Computed values

- 4H-SiC [P6<sub>3</sub>mc, hexagonal], Nb<sub>Si</sub>, most stable configuration of each charge state: r²SCAN (remark: not checked against measurements) acceptor ionization energy (0/-1) 2.39 eV, pressure coefficient of the (0/-1) charge transition level with respect to the valence band edge 7 meV/GPa, rate of change with pressure of E<sub>C</sub> − E<sub>T</sub> for the (0/-1) level -5 meV/GPa
- bixbyite In<sub>2</sub>O<sub>3</sub>, N<sub>O</sub>–W<sub>In</sub> center, most stable configuration of each charge state: HSE (remark: the pair may not be bound; not checked against measurements) trap level E<sub>t</sub> − E<sub>v</sub> (+4/+2) 0.55 eV
- cubic ordered In<sub>0.75</sub>Al<sub>0.25</sub>As [P-43m, cubic], Li<sub>In</sub>, chemically ordered alloy: DD-RSH-CAM (remark: spin-orbit coupling matters here, and is left out; may be too deep; a charge may not be stable) acceptor ionization energy (0/-1) 0.25 eV, trap depth E<sub>c</sub> − E<sub>t</sub> (0/-1) 0.90 eV, trap level E<sub>t</sub> − E<sub>v</sub> (-1/-2) 0.46 eV, trap depth E<sub>c</sub> − E<sub>t</sub> (-1/-2) 0.69 eV
- monoclinic ZrO<sub>2</sub> [P2<sub>1</sub>/c, monoclinic], Au<sub>Zr</sub>, M<sub>tot</sub> = 0 μ_B at q = -1, M<sub>tot</sub> = 1 μ_B at q = -2: DD-r²SCAN trap level E<sub>t</sub> − E<sub>v</sub> (-1/-2) 3.61 eV, trap depth E<sub>c</sub> − E<sub>t</sub> (-1/-2) 2.40 eV